Sc4In2YN7 (R3m) | BEEF-vdW | mean electron mass 0.51 m_e
Ga₂In₂YN₅ (Imm2, orthorhombic) | r2SCAN | mean electron mass 0.14 m_e
CdPbSSe (R3m, rhombohedral) | OFR2 | mean electron mass 0.22 m_e
TiZrHf₂S₄Se₄ (P1, triclinic) | rVV10 (remark: doubtful: the gap is so narrow that the bands may be inverted) | mean electron mass 0.57 m_e
TiSi₂C₃ (P3m1, trigonal) | HSE06 (remark: doubtful) | mean electron mass 0.75 m_e
NaRb₄H₅ (R-3m, rhombohedral) | r2SCAN (remark: doubtful) | mean electron mass 0.50 m_e
NaGaAsH (P3m1) | PBEsol | mean electron mass 0.09 m_e
Mg2Au4Se3S5 (P1) | r2SCAN | mean electron mass 1.25 m_e